| compound | space group | theory | result |
|---|---|---|---|
| MoReS₂Se₂ | R3m, no. 160 | r2SCAN+rVV10 | mean density of states in a window of roughly ±0.2 eV centred on E_F 0.508 states/eV per atom |
| niobium titanium nitride Nb₂Ti₃N₅ | I4/mmm, no. 139 | MACE-MPA-0 (machine-learned potential) | incompressibility 274 GPa |